Compound, System, Theory, Remark, H–O separation at the saddle point for the bond that forms [angstrom], Mo–H separation at the saddle point for the bond that forms [angstrom], Transition-state distance of the cleaved H-H bond [angstrom], Lower limit on the imaginary-mode wavenumber at the TS [1/cm]
"amorphous TiO2 with 4.1 OH per nm², carrying the product of O-H* + Mo(PhEt)2 → O-Mo(PhEt)(PhEt·H)*", "reaction Mo(PhEt)(PhEt·H)* + H2 → MoH(PhEt)(PhEt·H)* + H* (with that H on an atom that held the fragment), 1.46 nm² cell", r2SCAN+rVV10, one patch of a glass that a learned potential made; the precursor's own reaction is doubtful, 1.94, 2.34, 0.77, 384